Crystal & Symmetry & Case & Method & Remark & Hall carrier density at 295 K from the absolute value of the average Hall coefficient [×10²² cm⁻³] & Ratio of Hall mobility to mean free path (in nm) at 295 K [cm² V⁻¹ s⁻¹] \\
\hline
MgNi3B2 & No. 181 & r2SCAN-optimized geometry & r2SCAN + Boltzmann transport with a constant mean free path & this method missed its lab check; so anisotropic that a polycrystal's value can lie far from the mean & 0.506 & 2.96 \\